First-principles data

compound	symmetry	functional	remark	magnetic moment [μ_B/atom]
CsBaCaH3S	I4mm	r2SCAN	-	0.00
V3C	Cmcm	r2SCAN	-	0.00
Tb2MgNi2	P4/mbm	r2SCAN	4f moments left out	0.00
ZrRu6AlC2	Fm-3m	HSE06	-	0.00